DFT results

Formula & Symmetry & Theory & Computed lowest direct G₀W₀ quasiparticle gap including SOC [eV] & Computed G0W0+SOC direct–fundamental gap difference [eV] \\
\hline
α-Al2O3 & R-3c & G0W0 from r2SCAN & 9.70 & 0.00 \\